We ran r²SCAN+rVV10 on trigonal ordered CrSe0.5S1.5 [P3m1, No. 156] and found that its mean on site force constant (Cr) is 261 N/m, its mean on site force constant (Se) is 146 N/m and its mean on site force constant (S) is 161 N/m.